optB88-vdW predicts that Ir1 Ru2 in P-3m1 has a theoretical band-gap energy of 0.00 eV.
DFT (PBEsol) gives a (0001)-oriented ilmenite-type LiNbO3 surface in R-3 (film 9.5 angstroms in thickness) a mean nearest-neighbour distance of 1.915 Å, a separation of the film's two opposite outermost atomic planes of 7.692 Å and a minimum interatomic distance of 1.880 Å.
DFT (r2SCAN) predicts that W substituting for Zr in C15 ZrV2 in Fd-3m (1 in 8) (remark: doubtful) has a density of states within about 0.4 eV of the Fermi energy of 1.585 states/eV per atom.
PBE+D3(BJ) predicts that Mo1 Se1 Te1 in Pmma has a cell length a of 13.29 Å, a unit-cell parameter b of 3.386 Å and a cell length c of 5.840 Å.
PBEsol+D3 predicts that the (0001) surface plane of akimotoite (MgSiO3) in R-3 (film 9.1 angstroms in thickness) has an electron affinity (EA) of 0.83 eV.
PBE+D3 gives Ag6 Sn1 Zn1 in Pmm2 a density of states within about 0.4 eV of the Fermi energy of 0.287 states/eV per atom.
DFT (PBE) predicts that Ge-site Sb (SbGe) in Ge1 Si6 Sn1 in P-42m (1 out of 4) has an energy of substitution of 0.86 eV.
DFT (PBE) predicts that the (11-20) surface of WC-type NbN in P-6m2 (4.4 Å film) has a mean nearest-neighbour distance of 2.112 Å, a separation of the film's two opposite outermost atomic planes of 2.776 Å and a minimum interatomic distance of 2.066 Å.
rev-vdW-DF2 gives F6 Li1 Pt1 in R-3 a density of states within about 0.4 eV of the Fermi energy of 0.598 states/eV per atom.
DFT (PBE) predicts that Li-site Ga (GaLi) (site 2 of 2) in Ba1 Li4 Na1 Si2 in Pmm2 (25% Ga substitution) has a density of states within about 0.4 eV of the Fermi energy of 0.285 states/eV per atom.
LDA (VWN) predicts that a (110)-oriented Al2 Co1 Ru1 surface in P4/mmm (film 8.2 angstroms in thickness) (remark: doubtful: it includes the strain energy of another functional's geometry) has a specific surface energy of 2.61 J/m2.
DFT (r2SCAN) gives Lu1 Nb1 O4 in P2/c an orientationally averaged effective hole mass (harmonic average) of 1.706 mₑ.
DFT (PBEsol) gives a (10-10)-oriented wurtzite GaSb surface in P63mc (film 3.7 angstroms in thickness) an ionisation energy of 4.94 eV. As measured, GaSb (F-43m) has an ionisation energy of 4.91 eV.
DFT (LDA) gives N-site O (ON) in willemite-II Si3N4 (1 out of 16) a theoretical max. energy gap near E_F of 3.731 eV and a theoretical energy of the lowest unoccupied state relative to the highest occupied state of 0.000 eV. In the lab, undoped Si3N4 (amorphous) shows a band gap of 5.0 eV (298 K).
DFT (PBE) gives B substituting for C (site 3 of 4) in Hf6TaC7 in C2/m (14.3% B) a density of states within about 0.4 eV of the Fermi energy of 0.177 states/eV per atom.
DFT (PBE) gives Ga3 Li2 Na1 S3 Se3 in P31m a heat of formation of -0.79 eV atom⁻¹.